Tl2PbHgCl6 (space group R3)
functional: r2SCAN+rVV10
splitting of the top two valence bands: 0.64 eV

Gd$_{4}$O$_{4}$(BO$_{3}$)Cl (space group #14)
functional: r2SCAN
E$_{f}$: -3.50 eV atom⁻¹

Cs$_{3}$TlTe$_{2}$O$_{8}$ (space group #164)
functional: r2SCAN
Tl-site V$_{zz}$: -2.65 ×10²¹ V/m²
Tl quadrupolar asymmetry parameter η$_{Q}$: 0.00
Te-site V$_{zz}$: -3.97 ×10²¹ V/m²
Te quadrupolar asymmetry parameter η$_{Q}$: 0.00

ZrTiS4 (space group P2/m)
functional: r2SCAN+rVV10
modulus of rigidity: 27.9 GPa
E-modulus: 67.8 GPa
negative ratio of transverse to axial strain: 0.22
calculated density: 3.51 g cm⁻³
bulk modulus under hydrostatic loading: 31.1 GPa
universal anisotropic index: 4.5

RbNaAg2Br4 (space group I222)
functional: r2SCAN+rVV10
cell volume per atom: 30.3 Å³ per atom

C$_{14}$H$_{18}$N$_{2}$S$_{6}$ (space group #2)
functional: r2SCAN+rVV10
per-atom electron population of the occupied S(3p) states: 4.0
DOS-weighted average of E − E$_{VBM}$ over occupied S 3p states: -2.52 eV

Cr2NiIr (space group P4/mmm)
functional: r2SCAN
imaginary part of the dielectric constant due to interband transitions at 0.5 eV: 60
imaginary part of the dielectric constant due to interband transitions at 0.75 eV: 42
imaginary part of the dielectric constant due to interband transitions at 1 eV: 38
imaginary part of the dielectric constant due to interband transitions at 1.25 eV: 38
imaginary part of the dielectric constant due to interband transitions at 1.5 eV: 36
imaginary part of the dielectric constant due to interband transitions at 2 eV: 34

TeSe2 (space group C2/m)
functional: r2SCAN+rVV10
average Bader charge of Te: 0.43 e
average Bader charge of Se: -0.21 e

K$_{3}$La$_{3}$ZrSe$_{8}$ (space group #166)
functional: r2SCAN+rVV10
conduction-band effective mass parallel to the ab plane: 0.62 m_0
electron effective mass along the c axis: 2.4 m_0

MgAg$_{8}$Ga$_{4}$ (space group #12)
functional: r2SCAN
cell volume per atom: 17.0 Å³ per atom

C$_{20}$H$_{22}$Br$_{2}$I$_{2}$N$_{8}$O$_{4}$S$_{2}$ (space group #2)
functional: r2SCAN+rVV10
closest I–I contact distance: 2.78 Å

ErZn$_{12}$ (space group #139)
functional: r2SCAN
density of electronic states at ε$_{F}$: 0.18 per eV per atom

Ta$_{4}$Co$_{5}$Sb$_{5}$ (space group #82)
functional: r2SCAN
E$_{f}$: -0.31 eV atom⁻¹

In2(BF4)F (space group Cm)
functional: r2SCAN+rVV10 shifted to the HSE06 gap
static refractive index n(0): 2.51
optical dielectric constant: 6.28
Δn (long-wavelength limit): 1.968
589 nm birefringence: 1.799
absorption threshold for vertical transitions at α = 1 μm⁻¹: 1.50 eV
theoretical excess of the optical onset over the energy gap: 0.00 eV

Li$_{2}$Tl$_{3}$InBr$_{6}$ (space group #12)
functional: r2SCAN+rVV10
m*$_{DOS}$ (electrons): 0.72 m_0
electron effective density of states (Nc) at room temperature: 1.5e+19 cm⁻³
energy offset of the second conduction band from the first: 0.38 eV
effective hole mass: 0.64 m_0
hole density-of-states effective mass: 1.4 m_0
N$_{v}$ at room temperature: 4e+19 cm⁻³

Np$_{3}$S$_{5}$ (space group #62)
functional: r2SCAN
first-neighbor distance r(Np–S): 2.69 Å